Computed values

compound & space group & case & theory & density of states within about 0.4 eV of the Fermi level [states/eV per atom] \\
\hline
Nb$_{4}$BaO$_{6}$ & Cmmm, orthorhombic & Sb-for-Nb substitution (5-fold site), 1 of 12 replaced & DFT-r2SCAN & 0.242 \\
Al$_{3}$Ir$_{2}$ & P$\bar{3}$m1, trigonal & - & optB88-vdW & 0.485 \\
SnGe11 & Pm & neutral Ge vacancy (site 5 of 11), 24-atom cell & DFT-HSE06 & 0.130 \\
AuCu5Sn6 & P-3m1 & - & SCAN & 0.302 \\
Al$_{4}$PtRu$_{3}$ & Pmmm, orthorhombic & - & DFT-PBEsol & 0.534 \\
GaCrTa & C2/m, monoclinic & - & DFT-HSE06 & 0.387 \\
MoN & P63/mmc & - & vdW-DF2 & 0.435 \\
SnZr$_{4}$C$_{2}$As & P$\bar{6}$m2, hexagonal & Si-for-As substitution, 1 of 4 replaced & DFT-PBEsol & 0.409 \\